DFT results

According to MACE-MPA-0 (machine-learned potential), Ca2Bi2S7 (Imma, No. 74) has a bulk modulus B_0 of 58 GPa.
At the PBEsol level, Nb15Co (Cmmm) (-0.8% uniaxial strain along [010]) shows a volume per atom of 17.0 Å³/atom.
According to PBE0, CuCd2AlTe4 (I-42m, No. 121) has a volume per atom of 31.3 Å³/atom.
At the HSE06+D3(BJ) level, Hf3TiS4Se4 (P-3m1) (+1.5% biaxial strain in the (0001) plane) shows a computed E_g^dir of 0.894 eV.
According to r²SCAN, Ca2ZrSnO6 (Pm, No. 6) (remark: doubtful) has a hole effective mass (harmonic mean over directions) of 1.634 mₑ.
According to PBEsol, HgCd2S2Se (R3m, No. 160) has a formation energy per atom of -0.46 eV atom⁻¹.
At the r²SCAN+SOC level, Be2Zn3S3Te2 (R3m) shows a hole effective mass (harmonic mean over directions) of 0.288 mₑ.
According to r²SCAN, B5Al3PSb7 (Pmm2, No. 25) (-2.4% strain applied along the [100] axis) has a computed band gap of 0.00 eV.
At the PBEsol level, AgAlTiS4 (C2, No. 5) shows a conduction-band effective mass of 0.77 mₑ.
According to r²SCAN, Pb2CdSnSe4 (Cmmm, No. 65) (remark: doubtful: two programs disagree under PBEsol) has an index of refraction at 589 nm of 4.766.
According to HSE06, La2YScO6 (P21/c) (+1.6% biaxial strain in the (001) plane) has a maximum distance from Y to its first-shell neighbors of 2.274 angstrom and a strain along the (001) plane normal of -1.470 %.
At the MACE-MPA-0 (machine-learned potential) level, CaInSn4 (Immm, No. 71) (remark: doubtful: it relaxed to a cell whose proportions differ from the given one's by over 8%) shows a bulk modulus B_0 of 36 GPa.